{"compound": "Ag4SbSe4", "space_group": "C2/m", "method": "rMS-RPBEl", "remark": "doubtful: it includes the strain energy of another functional's geometry", "enthalpy of formation [eV per atom]": 0.01}
{"compound": "Zr₄SnPN₂", "space_group": "P6̄m2, no. 187", "system": "neutral V_Sn, 32-atom cell", "method": "HSE06", "D(E) averaged from about 0.4 eV below to about 0.4 eV above EF [states/eV per atom]": 0.318}
{"compound": "Ga₆NP₅", "space_group": "P3m1, no. 156", "system": "neutral V_Ga (site 3 of 6), 48-atom cell", "method": "r²SCAN", "remark": "doubtful: the moment doesn't fit the electron count, so bands are partly filled on this k-mesh", "M_tot per cell [μB]": 1.207, "maximum local spin moment [μB]": 0.404}
{"compound": "ScTiNi4Ga2", "space_group": "P-6m2", "system": "neutral Ni vacancy (next to 3 Ga, 4 Ni, 3 Sc and 1 Ti), 32-atom cell", "method": "SCAN+rVV10", "D(E) averaged from about 0.4 eV below to about 0.4 eV above EF [states/eV per atom]": 0.661}
{"compound": "Mg₂Rh₃Ge₂", "space_group": "R3̄m, no. 166", "system": "neutral Ge_Rh (14-fold site), 28-atom cell, from the pure elements", "method": "HSE06", "remark": "doubtful: it includes the strain energy of another functional's geometry", "formation energy E_f [eV]": 2.11}
{"compound": "Heusler ZrNi2Ga", "space_group": "Fm-3m", "system": "(110) surface, 4.3 Å film", "method": "BEEF-vdW", "workfunction [eV]": 4.01}
{"compound": "Li₂SnGeS₄", "space_group": "Cm, no. 8", "system": "Bi_Sn, 1 in 4", "method": "HSE06", "remark": "doubtful: it includes the strain energy of another functional's geometry", "energy of substitution [eV]": 1.42}
{"compound": "RbLiSnBrCl₅", "space_group": "P1, no. 1", "method": "PBEsol", "remark": "doubtful", "mh* (harmonic average over directions) [mₑ]": 3.717}